Computed values

When NbMn [Pm-3m] is calculated with vdW-DF, the Hill-averaged Poisson ratio is 0.320, the longitudinal wave velocity of the polycrystalline aggregate is 6.188 km s⁻¹, the transverse sound velocity vt of the polycrystalline aggregate is 3.187 km s⁻¹ and the ΘD (elastic) is 432.0 K. We ran GGA-PBEsol on orthorhombic MoPt₂ [Immm, orthorhombic] (-1% axial strain in the [100] direction) and found that its lowest zone-centre optic mode frequency (negative when imaginary) is 110.9 cm⁻¹. When YAu2Al3 [P6/mmm] is calculated with PET-OMAD-S (machine-learned potential), the elastic constant C44 is 54.33 GPa, the Hill-averaged Poisson ratio is 0.284, the longitudinal wave velocity of the polycrystalline aggregate is 4.570 km s⁻¹, the transverse sound velocity vt of the polycrystalline aggregate is 2.512 km s⁻¹ and the ΘD (elastic) is 316.8 K. We ran HSE on L12 Pt₃V and found that its lowest zone-centre optic mode frequency (negative when imaginary) is 123.3 cm⁻¹. We ran CHGNet 0.3.0 (machine-learned potential) on hexagonal LaPdSn [P6̄2m, hexagonal] (uniaxial [112̄0] strain of +4.5%, laterally clamped) and found that its lowest zone-centre optic mode frequency (negative when imaginary) is 18.74 cm⁻¹. We ran PET-OMat-S (machine-learned potential) on orthorhombic AlAu₃Zn₂ [Cmmm, orthorhombic] (at a pressure of 10 GPa) (remark: without LO-TO splitting) and found that its highest phonon wavenumber at q = 0 (without LO–TO splitting) is 276 cm⁻¹. When rhombohedral I₆In₂RbY [R3, rhombohedral] is calculated with HSE, the calculated direct band gap is 2.901 eV. When tetragonal Pd₄Ru₂Sc₃Zr₃ [I4/mmm, tetragonal] (-1.6% isotropic strain within the (110) plane) is calculated with r²SCAN, the out-of-plane strain ε⊥ for the (110) orientation is 1.368 %. When BaRh2Si [R-3m] is calculated with PBEsol+DMFT, the largest persistent d-electron local moment in the paramagnet is 0.022 Bohr magnetons, the largest instantaneous d-shell magnetic moment is 1.081 Bohr magnetons and the QP mass enhancement is 1.073. We ran PET-OMat-S (machine-learned potential) on InVO2 [R-3m] (+1.5% shear strain between [0001] and [1-100]) (remark: without LO-TO splitting) and found that its highest phonon wavenumber at q = 0 (without LO–TO splitting) is 523 cm⁻¹. We ran r²SCAN on cubic MgOY₃ [Pm3̄m, cubic] and found that its ΔHf is -1.3 eV/atom. When tetragonal AgAl₂CuS₄ [I4̄2m, tetragonal] is calculated with GGA-PBEsol, the average volume per atom is 19 Å^3/atom. We ran r2SCAN+rVV10 on tetragonal AuPt₃ [P4/mmm, tetragonal] and found that its average volume per atom is 16 Å^3/atom. When trigonal Ag₂In₂MgSr [P3̄m1, trigonal] is calculated with optB86b-vdW, the ΔHf is -0.3 eV/atom. When orthorhombic Br₃K₂Na [Immm, orthorhombic] is calculated with r²SCAN, the average volume per atom is 33 Å^3/atom. We ran PET-OMAD-S (machine-learned potential) on hexagonal Na₃P (remark: without LO-TO splitting) and found that its highest phonon wavenumber at q = 0 (without LO–TO splitting) is 231 cm⁻¹. When cubic HgMg₂Pb [Fm3̄m, cubic] is calculated with BLYP, the lowest zone-centre optic mode frequency (negative when imaginary) is 43.62 cm⁻¹. When AgCuCdSnTe4 [I-4] is calculated with MACE-MPA-0 (machine-learned potential), the compression modulus is 37 GPa. We ran MACE-MPA-0 (machine-learned potential) on Sc3Pd2Ru [P4/mmm] (remark: without LO-TO splitting) and found that its highest phonon wavenumber at q = 0 (without LO–TO splitting) is 267 cm⁻¹. When monoclinic CaGe₂Zn₂ [C2/m, monoclinic] (lattice fixed to that of SrZn₂Ge₂) is calculated with HSE12s, the calculated bandgap is 0.0 eV. When tetragonal H₂PdRb₂ [I4/mmm, tetragonal] is calculated with LDA, the ΔHf is -0.4 eV/atom. We ran GGA-PBEsol on orthorhombic I₄KLi₂Rb [Amm2, orthorhombic] and found that its ΔHf is -1.5 eV/atom. We ran r²SCAN on Ca2SeS2 [C2/m] (remark: doubtful) and found that its mean electronic dielectric constant ε∞ is 6.500 and its orientationally averaged refractive index in the long-wavelength limit is 2.550. We ran HSE on monoclinic AlCu₃O₆Sc₂ [C2/m, monoclinic] and found that its calculated bandgap is 3.6 eV. When rhombohedral NaPSn [R3m, rhombohedral] is calculated with PBEsol+D3, the calculated direct band gap is 1.386 eV. When GeSiC [P3m1] (-3% uniaxial strain along [0001]) is calculated with GGA-PBEsol (remark: without LO-TO splitting), the highest phonon wavenumber at q = 0 (without LO–TO splitting) is 767 cm⁻¹. When monoclinic Bi₂CsKO₄ [C2, monoclinic] is calculated with r²SCAN, the lowest zone-centre optic mode frequency (negative when imaginary) is 33.74 cm⁻¹, the mean electronic dielectric constant ε∞ is 3.672 and the orientationally averaged refractive index in the long-wavelength limit is 1.916. We ran r2SCAN0 on rhombohedral Be₂SSe₄Zn₃ [R3m, rhombohedral] (at a pressure of 4 GPa) and found that its average volume per atom is 19 Å^3/atom. When cubic ILi₆O₅Sb [F4̄3m, cubic] (lattice fixed to that of Li₆PO₅I) is calculated with DD-r2SCANH, the calculated direct band gap is 5.566 eV. We ran r2SCAN+SOC on MgMo4AlC2 [P-6m2] and found that its N(E) within ~0.2 eV of EF is 0.522 states/eV per atom. We ran PET-OMat-S (machine-learned potential) on MgSn4Se5 [R-3m] (+1% biaxial strain in the (0001) plane) and found that its average volume per atom is 27 Å^3/atom. We ran LDA on cubic CuTa₂W [Fm3̄m, cubic] and found that its lowest zone-centre optic mode frequency (negative when imaginary) is 133.0 cm⁻¹.